[r²SCAN+rVV10//rev-vdW-DF2] reaction Ni(EtCp)2* → Ni(EtCp)* + (EtCp)* on Al/Ni-terminated NiAl(110) precovered with 4.9 C2H5 per nm², supercell area of 1.64 nm² (remark: the same calculation in rev-vdW-DF2 missed its lab check on clean surfaces' barriers; only an estimate, as no saddle converged): transition-state energy relative to the adsorbed reactant = 1.76 eV, apparent activation energy relative to the gas-phase reactant = 0.97 eV
[transition-state theory on r²SCAN+rVV10] hydroxylated α-Al2O3(0001), with 15.3 bridging OH per nm², reaction O-H* + (O)2SiH2* → (O)3SiH* + H2 (later ligand exchange; following O-H* + SiH2Cl2 → O-SiH2Cl* + HCl and then O-H* + O-SiH2Cl* → (O)2SiH2* + HCl; the grafted Si is bonded to two O of the surface), cell area 1.37 nm² (remark: this method missed its lab check on barriers): log₁₀(k/s⁻¹) for barrier crossing at 100 °C = -3.7, log₁₀(k/s⁻¹) for barrier crossing at 200 °C = -0.3, log₁₀(k/s⁻¹) for barrier crossing at 300 °C = 2.0, log₁₀(k/s⁻¹) for barrier crossing at 400 °C = 3.5
[r²SCAN+rVV10] α-In2Se3-type AlGaS2Se monolayer, atomic planes S/Al/Se/Ga/S from bottom to top, the polar form is the one with its fourfold metal below, lowest form kept from a search in a 1×1 cell, on the polar form's lattice, space group P3m1 (remark: not checked against measurements; only roughly relaxed, and may have returned to the polar or another known form): ΔE relative to the polar phase = -343.00 meV per 5-atom cell, magnitude of the dipole potential step across it = 1.81 V, vertical centre-to-centre distance between the highest and lowest atoms = 6.01 angstrom
[PBEsol ΔSCF on r²SCAN+rVV10 geometries] fluorinated (-111) facet of m-HfO2 (θ_F = 18.3 nm⁻²), surface F atom (bonded to Hf; 0.5 Å below the adsorbate-free surface's top heavy atom) beside intact adsorbed HF, surface concentration Γ = 0.76 nm⁻² (remark: its lab check passed, but had no case like this; the surface is metastable, as it has a lower form; a bond of the surface opens): E_B(F 1s) (adsorbate-free surface E_vac = 0, calibrated to one experimental line) = 691.10 eV
[HSE06 band edges on the r²SCAN+rVV10 line-up] tetragonal (P4mm) BaTiO3(001) sandwiched between short-circuited Pt(001) electrodes, 17 cation planes thick, ending in TiO2, fcc Pt strained to fit the film, abrupt single-domain model, with Sn in place of all the outermost cations at its top interface, polarized toward the top interface, reached by spontaneous reversal from the opposite polarity (remark: this method missed its lab check): conduction-band offset from the electrode Fermi level (P away from the interface) = 0.87 eV, Schottky barrier for electrons Φ_Bn (P toward the contact) = 1.98 eV, hole barrier height for polarization directed away from the interface = 2.49 eV, Φ_p (P pointing toward the interface) = 1.38 eV
[RPBE//rev-vdW-DF2] reaction Al(CH3)3Cl* → Al(CH3)2Cl* + CH3* on Al/Cu-terminated θ-CuAl2(101): transition-state energy relative to the adsorbed reactant = 0.03 eV
[harmonic transition-state theory on rev-vdW-DF2] decomposition of Si2H6* to SiH3SiH2* + H* over silicon-terminated tetragonal WSi2(112) with preadsorbed chlorine (8.0 atoms/nm²), supercell area of 1.24 nm² (remark: this method missed its lab check on clean surfaces' barriers; the surface itself rearranges; the layer has a lower arrangement that the search missed; the saddle has no imaginary mode on a rigid slab; may include a further rebuilding of the surface): log₁₀ of the forward rate constant k_f (s⁻¹) at 200 °C = 4.7, log₁₀ of the forward rate constant k_f (s⁻¹) at 300 °C = 5.7, log₁₀ of the forward rate constant k_f (s⁻¹) at 400 °C = 6.3
[DFT-PBEsol] hydroxylated α-cristobalite SiO2(101) (single silanols, 4.9 OH/nm²), band of the bend of OH bonded to Si (mixed with the Si-O stretch of O bonded to Mg and Si; one mode per cell) at the reacting site after the step O-SiMe3* + MgCp2 → O-Mg(C5H5)* + Si(C5H5)Me3 (earlier: SiMe3(NMe2) binds at O-H and loses NMe2 as HNMe2), 1.6 nm² surface cell (remark: not checked against measurements; the product may have lower forms; rough, from few k-points): I_IR per cell (in-plane, x + y) = 21 km/mol
[r²SCAN+rVV10] Co substituting for Al at the coincidence interface of Al-terminated θ-CuAl2(001) with two sheets of graphene, one solute in every 1.08 nm², 3:20 surface cells coincident, 15° twist, graphene lattice strained by 3.5% and -0.4% (remark: the same calculation in r2SCAN missed its lab check; an idealized interface, with no sites tried inside the graphene): solute-induced change in the work of separation per solute atom in the Rice-Wang model, solute on the CuAl2 side after fracture (negative = embrittling) = -0.06 eV, W_sep(segregated) − W_sep(clean) per unit area, solute on the CuAl2 fracture surface = -0.01 J/m2
[DFT-HSE06] h-BN (P6_3/mmc), silicon-oxygen pair (SiB–ON), C1-symmetric configuration, charge -2, at the experimental lattice: length of the shortest O–B bond at the defect center = 1.345 angstrom
[DFT-HSE06] rutile SnO2, sulfur at the oxygen position (SO), charge +1, spin 1/2, about C2v symmetry, nucleus: Sn with 5 O at 1.96 to 2.10 Å and 1 S at 2.40 Å, 2.4 Å from the atom with the most spin, mean of 2 alike (remark: this charge is never the stable one): N↑ − N↓ in the atom's Voronoi cell = -0.005 electrons, s contribution to the site's PAW-sphere spin magnetisation = -0.003 electrons, net p-electron spin within the atom's projector augmented-wave sphere = -0.005 electrons, d-orbital spin population in the atom's PAW sphere = -0.002 electrons, N_f↑ − N_f↓ in the atom's PAW sphere = 0.001 electrons
[r²SCAN ΔSCF on r²SCAN+rVV10 geometries] pristine bixbyite-type In2O3(111), C atom (bonded to 2 H, N and C; C-N 1.46 Å, C-C 1.53 Å; one of 3 alike) of intact adsorbed Hf(NEtMe)4, surface concentration Γ = 0.56 nm⁻² (remark: its lab check passed, but had no case like this): E_B(C 1s) (adsorbate-free surface E_vac = 0, calibrated to one experimental line) = 290.82 eV